Calculated properties

When the M-terbium tantalate (010) surface is calculated with the study of adsorption in HSE06 (starting from r²SCAN's structures), the adsorption energy of OH by HSE06 is 2.25 eV.